Computed values

Within HSE, hexagonal ScZn₂Se₃F [P6̄m2] (at 8 GPa) is found to have a calculated E_g of 2.0 eV. Within HSE06@PBE, AlB5N6 [R3] (at 6 GPa) is found to have a calculated lowest direct bandgap of 7.036 eV. Within DFT-LDA, SiSn [Ama2] is found to have an average volume per atom of 26 Å³/atom. Within GGA-PBEsol, cubic LaRu₄P₁₂ [Im3̄] (-1.6% isotropic strain within the (111) plane) is found to have a density of states within about 0.4 eV of the Fermi energy of 0.197 states/eV per atom, an elastic strain energy of 9.071 meV per atom and an average in-plane stress (σ_xx + σ_yy)/2 (tensile > 0) of -6.037 GPa. orthorhombic Ag₂GaAl₃ [Pmmm] (at 3 GPa) was studied in GGA-PBE, where its lattice constant a equals 4.183 Å, its lattice parameter b equals 3.367 Å, its lattice parameter c equals 8.086 Å, its ρ equals 5.344 g/cm3, its mean distance to the closest neighbouring atom equals 2.642 Å and its average distance from the Ag site to its 8 nearest neighbors equals 2.797 Å. Within MACE-MPA-0 (machine-learned potential), tetragonal CuMnAs [P4/nmm] (+1.5% biaxial strain in the (001) plane) is found to have an average volume per atom of 15 Å³/atom. tetragonal Al₃As₂Sb [I4̄m2] was studied in PBE+D4, where its calculated lowest direct bandgap equals 1.199 eV. Within rev-vdW-DF2, trigonal GeBi₃SbS₇ [P3m1] (-1% isotropic strain within the (0001) plane) is found to have a strain along the (0001) plane normal of 1.012 %.